formula  system  functional  remark  Ni 2p3/2 BE shift from the substrate signal [eV]  initial-state Ni 2p3/2 chemical shift referenced to the substrate signal [eV]  ΔBE_final(Ni 2p3/2) vs. substrate peak [eV]
clean (010) face of orthorhombic NiSi (Pnma, shortest axis b)  surface Ni atom (bonded to 4 Si, and to N of the adsorbate; 0.3 Å above the adsorbate-free surface's top heavy atom) beside intact adsorbed N2, coverage = 0.89/nm2  r2SCAN ΔSCF on r2SCAN+rVV10 geometries  its lab check passed, but had no case like this; the thin slab distorts; the surface is metastable, as it has a lower form  -0.53  -0.47  -0.06